DFT results

Compound & Case & Method & Directionally averaged lattice thermal conductivity κL at 250 K from the r2SCAN phonon BTE [W/(m K)] \\
\hline
gamma-copper(I) iodide & temperature: 250 & Boltzmann equation in r2SCAN+rVV10 & 7.14 \\